Simulation summary

r2SCAN predicts that a Ga atom (bonded to 4 O; 3.81 Å from the defect) at an O vacancy (charge 0; the missing O was bonded to 2 In and 1 Ga; nearest metals Ga at 1.5 Å, In at 1.8 Å, In at 2.4 Å, Zn at 3.2 Å and Zn at 3.2 Å) in a-InGaZnO₄ obtained at a quenching rate of 3 K ps⁻¹ (remark: not checked against measurements; a learned potential made the glass; with the core hole its sign may differ) has a Ga 1s XPS binding energy shift (initial-state approximation) referenced to the mean of all Ga sites in the defect-free film of 0.08 eV and a Ga 1s BE shift (initial state only, same atom, defective minus pristine) of -0.15 eV. transition-state theory on r2SCAN+rVV10 predicts that the reaction O-H* + MoCl5 → O-MoCl4* + HCl at a full inhibitor layer of butanoic acid (bound by nPrCOOH + OH* → C4H7O2* + H2O; 3.4 per nm²) on amorphous SiO₂ surface bearing 4.1 OH groups per nm² (1.45 nm² slab cell, gas phase at 10 Pa) (remark: not checked against measurements; an unconfirmed saddle; one patch of a glass that a learned potential made; the slab has a lower form; with estimated vibrations) has a log10 of the first-order pre-exponential factor for reaction of the adsorbed species in s⁻¹ at 400 °C of 13.2 and a base-10 logarithm of the unimolecular rate constant from the adsorbed state in s⁻¹ at 400 °C of -8.0.